Simulation summary

Crystal; Symmetry; Case; Method; Remark; Substitution energy E_sub [eV]
Ti6IrPd; Pm-3; Cu substituting for Ir, 1 in 4; DFT (PBEsol); -; 1.88
CaN₂Si; Pna2₁; P_N defect (site 1 of 2), substituted fraction x = 1/16; vdW-DF-cx; doubtful: it includes the strain energy of another functional's geometry; 2.55
AgAl₇Ca₂; P4̄m2; Cd_Ag defect, substituted fraction x = 1/4; MACE-MPA-0 (machine-learned potential); -; 0.34
MgB7; C2/m; Cl substituting for B (site 1 of 5), 1 in 56; HSE06 hybrid DFT; doubtful: it includes the strain energy of another functional's geometry; 8.02
Al4Zr2C5; #166; substitutional Bi on the Al site (site 1 of 2), 1 in 12; PET-OMat-S (machine-learned potential); -; 3.97
tetragonal AgInS₂; -; Ta_In defect, substituted fraction x = 1/8; r2SCAN meta-GGA; -; 0.94
A15 Nb₃Te; -; B_Te defect, substituted fraction x = 1/8; mBEEF; doubtful: it includes the strain energy of another functional's geometry; 1.91
Al₃GaN₆Sc₂; P4mm; In_Al defect (site 3 of 3), substituted fraction x = 1/12; r2SCAN meta-GGA; -; 3.29
akimotoite (MgSiO3); R-3; Ti substituting for Si, 1 in 14; DFT (PBEsol); -; -0.56
Cu2ZnSnS4; Pmn21; O substituting for S (site 3 of 3), 1 in 16; DFT-LDA; doubtful: it includes the strain energy of another functional's geometry; -0.51
β-MnNi; -; Ta_Ni defect, substituted fraction x = 1/16; r²SCAN+rVV10; doubtful: it includes the strain energy of another functional's geometry; 1.11
FeSi-type AlPd; -; Sn_Al defect, substituted fraction x = 1/16; DFT (PBEsol); doubtful; 0.89
stannite CdCu₂SiTe₄; -; Se_Te defect, substituted fraction x = 1/16; SOGGA; doubtful: it includes the strain energy of another functional's geometry; -0.36
AgCu₂In₂Ni; P3m1; Pd_Ag defect, substituted fraction x = 1/6; HSE06 hybrid DFT; -; -1.01
CuIn₅Ni₆; P6̄m2; Co_Ni defect, substituted fraction x = 1/18; HSE06 hybrid DFT; -; 1.40
Ti6PdAu; Pm-3; In substituting for Pd, 1 in 4; r²SCAN+SOC; -; 0.41
HfNi₂Si₂; I4/mmm; As_Si defect, substituted fraction x = 1/18; r2SCAN meta-GGA; -; 0.61
ZnO; F-43m; As substituting for Zn, 1 in 16; DFT (PBEsol); -; 2.89
Al₂BaGa₂Sr; P4mm; Li_Ga defect (site 1 of 2), substituted fraction x = 1/8; r2SCAN meta-GGA; -; 1.47
MoTa₇; C2/m; Hf_Ta defect (next to 8 Ta), substituted fraction x = 1/28; MACE-MPA-0 (machine-learned potential); -; 0.43
AsBa₂; I4/mmm; P_As defect, substituted fraction x = 1/10; PET-OMAD-S (machine-learned potential); -; 0.31
InN₆Sc₃Y₂; P2/m; O_N defect (next to 4 Sc and 2 Y), substituted fraction x = 1/12; SOGGA; doubtful: it includes the strain energy of another functional's geometry; -2.83
purple plague (Al₂Au); -; Ru_Au defect, substituted fraction x = 1/8; BEEF-vdW; doubtful: it includes the strain energy of another functional's geometry; -0.23
Ag₂MgSnTe₄; I4̄; Si_Sn defect, substituted fraction x = 1/5; r2SCAN meta-GGA; -; 0.40
B2 AlIr; Pm3̄m; Sb_Ir defect, substituted fraction x = 1/16; r2SCAN meta-GGA; -; 5.56
Cd₃Mg₃S₂Te₄; P1; Se_Te defect (site 3 of 4), substituted fraction x = 1/12; PET-OMAD-S (machine-learned potential); -; -0.50
orthorhombic MgGeN2; Pna21; Be substituting for Ge, 1 in 8; MACE-MPA-0 (machine-learned potential); -; 1.97
As₂GaNi₇; I4/mmm; Al_As defect, substituted fraction x = 1/10; DFT (PBEsol); -; 0.41
CoCrMgS₄; Imma; Bi_S defect (next to 2 Co, 1 Cr and 1 Mg), substituted fraction x = 1/16; TM; doubtful: it includes the strain energy of another functional's geometry; 4.32
α-Cr₂Ti; -; Mn_Ti defect, substituted fraction x = 1/8; LAK; doubtful: it includes the strain energy of another functional's geometry; 1.15
PdNb2Te6; -; Ir substituting for Nb in a sheet, 1 in 6; PET-OMAD-S (machine-learned potential); -; 1.55
La5In2As; I4/mcm; Sb substituting for As, 1 in 4; DFT (PBEsol); -; 0.00